Computed values

cubic Mg6In2N (space group #225) was studied in GGA-PBEsol, where its bulk modulus equals 54 GPa.
rhombohedral BiP3 (space group #146) was studied in r²SCAN+rVV10, where its calculated band gap equals 0.8 eV.
rhombohedral SrTaN2 (space group #166) was studied in r²SCAN+D3(BJ), where its V/N equals 13 Å³ per atom.
Within GGA-PBEsol, orthorhombic Ti3MoSi2Ge2 (space group #25) is found to have an electronic density of states near the Fermi level (within about 0.2 eV) of 0.544 states/eV per atom, a Hill shear modulus of 72.91 GPa, a Hill-averaged Young's modulus of 188.7 GPa, a νH of 0.294, a polycrystalline longitudinal sound velocity of 6.409 km/s and a transverse elastic wave velocity in the polycrystal of 3.463 km/s.
PdSbAs (space group Pmn21) was studied in PET-OMat-S (machine-learned potential) (remark: doubtful: it relaxed to a cell whose proportions differ from the given one's by over 8%), where its formation enthalpy equals -0.3 eV/atom.
orthorhombic Nb2VIr (space group #40) was studied in PET-MAD-S 1.6 (machine-learned potential), where its formation enthalpy equals -0.4 eV/atom.
TiCuZnGa (space group Pmmm) (on the lattice of TiAuZnGa) was studied in GGA-PBEsol, where its electron-phonon coupling strength λ equals 0.538 and its mean free path le of conduction electrons at 300 K equals 3.892 nm.
Within MACE-MPA-0+D3(BJ) (machine-learned potential), Ca2GaNbO6 (space group I4/m) is found to have a formation enthalpy of -2.9 eV/atom.
Within WC, tetragonal Ba2LaAu (space group #123) is found to have an electronic density of states near the Fermi level (within about 0.2 eV) of 1.495 states/eV per atom and an average band velocity magnitude at EF of 2.814 10⁵ m/s.
cubic Mg3Lu (space group #225) was studied in HSE, where its calculated band gap equals 0.0 eV.
Within r²SCAN, triclinic ordered TiSnTe0.5S1.5Se2 (space group #1) is found to have an electron band mass of 0.63 mₑ.
tetragonal K2SrSnS4 (space group #121) ((001) in-plane biaxial strain of -4.5%) was studied in DD-PBE0, where its calculated band gap equals 3.9 eV.
Within HSE, Ga4AlP4As (space group Imm2) (-1.6% biaxial strain in the (010) plane) is found to have a calculated min. direct gap of 1.965 eV.
Within r²SCAN+SOC, tetragonal CaFe2Al3 (space group #123) ([110], [001] shear strain component = +3.38%) is found to have a net spin moment of 0.8 μB/atom.
Within HSE, tetragonal Rb2HgF5 (space group #123) (fixed Cs2HgF5 cell) is found to have an electronic density of states near the Fermi level (within about 0.2 eV) of 0.595 states/eV per atom.
Sr2BiSbO6 (space group R-3) (at 4 GPa) was studied in r²SCAN, where its relative volume change equals -2.836 %.